Ge5SSe3Te [R3m], -0.5% biaxial strain in the (0001) plane / LDA (remark: doubtful: it relaxed to a cell whose proportions differ from the given one's by over 8%) / energy relative to the unstrained structure: 0.410 meV per atom / average in-plane stress (σ_xx + σ_yy)/2 (tensile > 0): -0.569 GPa
Ga4AlPN3Sb [Cm, no. 8] / HSE06 (remark: doubtful) / electronic density of states near the Fermi level (within about 0.4 eV): 0.078 states/eV per atom
Cu2C [Fm-3m, no. 225] / PET-OMat-S (machine-learned potential) / G_Hill: 76.23 GPa / E_Hill: 200.4 GPa / single-crystal elastic constant C11: 340.7 GPa / single-crystal elastic constant C12: 99.29 GPa / single-crystal elastic constant C44: 55.55 GPa / ν_VRH: 0.314
Ti2V3C4 [C2/m, no. 12] / SOGGA / mean atomic volume: 10.0 Å³ per atom
ZnLiVO4 [Cmcm, no. 63], at 5 GPa / PBEsol / mean atomic volume: 10.2 Å³ per atom
AuIn2 [Fm-3m], +1.6% uniaxial strain along [111], other dimensions held / PBEsol (remark: without LO-TO splitting) / highest Γ-point phonon frequency: 116 1/cm
K2Li2SrP2 [R-3m, no. 166] / r²SCAN / mass density: 1.873 g/cm³ / mean nearest-neighbour (NN) spacing: 2.871 Å / cell length a: 4.488 Å / c-axis lattice parameter: 36.85 Å / average K-site bond length (11 nearest neighbors): 3.769 Å
YAg [P63/mmc, no. 194] / HSE06 / electronic density of states near the Fermi level (within about 0.2 eV): 0.765 states/eV per atom
TaRhAgCu [F-43m, no. 216] / HSE06 (remark: doubtful: the cell is unstable against strain in DFT) / single-crystal elastic constant C11: 167.3 GPa / single-crystal elastic constant C12: 203.4 GPa / single-crystal elastic constant C44: 52.82 GPa
WS3 (tungsten(VI) sulfide) [Pmma, no. 51] / HSE06 (remark: doubtful: it relaxed to a cell whose proportions differ from the given one's by over 8%) / mean atomic volume: 32.2 Å³ per atom
Nb8Ni3Ru [C2/m, no. 12], -1% biaxial strain in the (001) plane / r²SCAN / calculated bandgap: 0.00 eV
TaMo2Pt [Ama2, no. 40] / LDA (VWN) / calculated bandgap: 0.00 eV